DFT results

| Formula | Space group | Functional | C_abs/V of a small sphere in water (400–700 nm) [μm²/μm³] | C_abs/V of a small sphere in water (700–1350 nm) [μm²/μm³] |
|---|---|---|---|---|
| Co4TiSc3 | No. 123 | r2SCAN | 10 | 6.8 |